DFT results

According to r2SCAN, AlN (P63mc) at a doping level of 1.3×10²¹ cm⁻³ (2.78% substitution of Al by Ga) (periodically doped with neutral impurities, r2SCAN cell parameters from before doping, excluding SOC) (remark: not checked against measurements) has an rms electron–impurity matrix element times supercell volume at momentum transfer 0.63 Å⁻¹, 0.80 eV from the band edge of 25 eV Å³. According to LAK on r²SCAN geometries, Pmc2₁ MgZnO$_{2}$ with an H-for-O substitution level of 1.56% (6.6×10²⁰ cm⁻³) (ordered alloy, periodic array of neutral dopants, site beside 2 Mg and 2 Zn, at the undoped r2SCAN lattice, site symmetry m, no spin-orbit coupling) (remark: not checked against measurements; another form is close in energy, and other methods may prefer it) has an rms electron–impurity matrix element times supercell volume at momentum transfer 0.56 Å⁻¹, 0.78 eV from the band edge of 130 eV Å³. At the r2SCAN level, Sb-site-doped GaSb (F-43m) with 5.5×10²⁰ Bi atoms per cm³ (3.12% of that sublattice) (regular array of uncharged dopant atoms, r2SCAN+rVV10-optimized cell of the undoped host, spin-orbit effects omitted) (remark: not checked against measurements) shows an rms electron–impurity matrix element times supercell volume at momentum transfer 0.89 Å⁻¹, 0.14 eV from the band edge of 21 eV Å³. At the TASK on r²SCAN geometries level, MgZnO$_{2}$ in space group Pmc2₁ doped to 1.3×10²¹ cm⁻³ with Nb on the Mg sublattice (6.25% of sites) (ordered alloy phase, periodic dopants in the neutral charge state, undoped r2SCAN lattice vectors, spin-orbit effects omitted) (remark: not checked against measurements) shows an rms electron–impurity matrix element times supercell volume at momentum transfer 0.74 Å⁻¹, 1.26 eV from the band edge of 74 eV Å³. At the HSE06 on r²SCAN geometries level, InGaZnO$_{4}$ (space group R3m) doped with 1.4×10²¹ cm⁻³ I on 2.78% of the O sites (layered host with Ga and Zn in separate planes, neutral periodic dopants, site surrounded by 1 Ga and 3 Zn, undoped r2SCAN lattice kept, no SOC) (remark: not checked against measurements) shows an rms electron–impurity matrix element times supercell volume at momentum transfer 0.73 Å⁻¹, 1.51 eV from the band edge of 42 eV Å³. At the TASK on r²SCAN geometries level, Si$_{3}$Ge:P (host space group P-4m2, [P] = 3.8×10²⁰ cm⁻³, 1.04% of Si sites) (ordered alloy, neutral dopants repeated periodically, site with 4 Si neighbors, r2SCAN lattice constants of the undoped host, site symmetry -42m, SOC neglected) (remark: not checked against measurements; another form is close in energy, and other methods may prefer it) shows an rms electron–impurity matrix element times supercell volume at momentum transfer 0.57 Å⁻¹, 0.21 eV from the band edge of 29 eV Å³. At the HSE06 on r²SCAN geometries level, InGaZnO4 (R3m) with B on 25% of the Zn sites (3.1×10²¹ cm⁻³) (crystal with Ga and Zn in separate layers, periodic array of neutral dopants, at the undoped r2SCAN lattice, site symmetry m, no spin-orbit coupling) (remark: not checked against measurements; the host is distorted throughout the cell; another form is close in energy, and other methods may prefer it) shows an rms electron–impurity matrix element times supercell volume at momentum transfer 1.12 Å⁻¹, 2.69 eV from the band edge of 60 eV Å³.